Simulation summary

r²SCAN run on As₂CuLiSr₂ in P6̄m2 finished: occupation n_3d per Cu atom = 9.8, DOS-weighted average of E − E_VBM over occupied Cu 3d states = -2.92 eV, occupation n_4s per As atom = 1.7, DOS-weighted average of E − E_VBM over occupied As 4s states = -10.47 eV, occupation n_4p per As atom = 4.8, DOS-weighted average of E − E_VBM over occupied As 4p states = -2.28 eV
r²SCAN run on Ag₃InSr₃ in C2/m finished: occupation n_4d per Ag atom = 9.9, centre of gravity of the occupied Ag 4d states with respect to the Fermi energy = -4.97 eV, occupation n_5s per In atom = 1.6, centre of gravity of the occupied In 5s states with respect to the Fermi energy = -5.30 eV, occupation n_5p per In atom = 2.8, centre of gravity of the occupied In 5p states with respect to the Fermi energy = -1.87 eV
r²SCAN run on PtScSr in P4/nmm finished: occupation n_3d per Sc atom = 1.8, centre of gravity of the occupied Sc 3d states with respect to the Fermi energy = -2.45 eV, occupation n_5d per Pt atom = 9.2, centre of gravity of the occupied Pt 5d states with respect to the Fermi energy = -3.68 eV
r²SCAN run on O₆SnTeYb in P312 finished: occupation n_5p per Sn atom = 0.9, centre of gravity of the occupied Sn 5p states with respect to the Fermi energy = -7.28 eV, occupation n_5s per Te atom = 0.9, centre of gravity of the occupied Te 5s states with respect to the Fermi energy = -12.47 eV, occupation n_5p per Te atom = 1.4, centre of gravity of the occupied Te 5p states with respect to the Fermi energy = -8.63 eV
r²SCAN run on C₂NbTi in P4/mmm finished: occupation n_3d per Ti atom = 2.7, centre of gravity of the occupied Ti 3d states with respect to the Fermi energy = -3.60 eV, occupation n_4d per Nb atom = 3.9, occupation n_2p per C atom = 3.3, centre of gravity of the occupied C 2p states with respect to the Fermi energy = -3.99 eV
r²SCAN run on As₂GaSc₆ in P6̄2m finished: occupation n_3d per Sc atom = 1.9, centre of gravity of the occupied Sc 3d states with respect to the Fermi energy = -1.82 eV, occupation n_4s per Ga atom = 1.2, centre of gravity of the occupied Ga 4s states with respect to the Fermi energy = -6.83 eV, occupation n_4p per Ga atom = 2.9, centre of gravity of the occupied Ga 4p states with respect to the Fermi energy = -2.05 eV
r²SCAN+U run on Ca₂CuO₆Te in P2₁/c finished: occupation n_3d per Cu atom = 9.2, DOS-weighted average of E − E_VBM over occupied Cu 3d states = -3.46 eV, occupation n_5s per Te atom = 0.7, DOS-weighted average of E − E_VBM over occupied Te 5s states = -9.39 eV, occupation n_5p per Te atom = 1.2, DOS-weighted average of E − E_VBM over occupied Te 5p states = -5.40 eV
r²SCAN+U run on MnO₈P₂Rb in P1̄ finished: occupation n_2p per O atom = 4.9, DOS-weighted average of E − E_VBM over occupied O 2p states = -2.86 eV
r²SCAN+rVV10 run on BaO₄Sb₂ in C2/m finished: occupation n_2p per O atom = 5.1, DOS-weighted average of E − E_VBM over occupied O 2p states = -2.39 eV
r²SCAN run on Sr3Au4Ga4 in Immm finished: occupation n_5d per Au atom = 9.6, centre of gravity of the occupied Au 5d states with respect to the Fermi energy = -5.00 eV, occupation n_4s per Ga atom = 1.5, centre of gravity of the occupied Ga 4s states with respect to the Fermi energy = -6.21 eV, occupation n_4p per Ga atom = 2.5, centre of gravity of the occupied Ga 4p states with respect to the Fermi energy = -2.66 eV
r²SCAN run on Lu4B3C4 in P-1 finished: occupation n_5d per Lu atom = 2.0, occupation n_4f per Lu atom = 14, centre of gravity of the occupied Lu 4f states with respect to the Fermi energy = -4.12 eV, occupation n_2p per B atom = 2.3, occupation n_2p per C atom = 3.4, centre of gravity of the occupied C 2p states with respect to the Fermi energy = -3.29 eV
r²SCAN+rVV10 run on Br₅In₂SnTl in Cmc2₁ finished: occupation n_5s per Sn atom = 2.0, DOS-weighted average of E − E_VBM over occupied Sn 5s states = -5.37 eV, occupation n_5p per Sn atom = 1.4, occupation n_4p per Br atom = 5.3, DOS-weighted average of E − E_VBM over occupied Br 4p states = -2.63 eV
r²SCAN run on AlCrFeV in F4̄3m finished: occupation n_3p per Al atom = 2.6, centre of gravity of the occupied Al 3p states with respect to the Fermi energy = -3.50 eV
r²SCAN run on Ga₂IrLa₂ in C2/m finished: occupation n_4s per Ga atom = 1.2, centre of gravity of the occupied Ga 4s states with respect to the Fermi energy = -6.31 eV, occupation n_4p per Ga atom = 2.1, centre of gravity of the occupied Ga 4p states with respect to the Fermi energy = -2.06 eV
r²SCAN+rVV10 run on C₂₂H₁₂N₆NiS₄ in P1̄ finished: occupation n_1s per H atom = 0.6, DOS-weighted average of E − E_VBM over occupied H 1s states = -7.05 eV, occupation n_3p per S atom = 4.2, DOS-weighted average of E − E_VBM over occupied S 3p states = -3.44 eV
r²SCAN+U run on CdO₁₄P₄V₂ in P1̄ finished: occupation n_4d per Cd atom = 10, DOS-weighted average of E − E_VBM over occupied Cd 4d states = -8.30 eV, occupation n_3d per V atom = 3.0, DOS-weighted average of E − E_VBM over occupied V 3d states = -2.41 eV, occupation n_3p per P atom = 1.0, DOS-weighted average of E − E_VBM over occupied P 3p states = -7.00 eV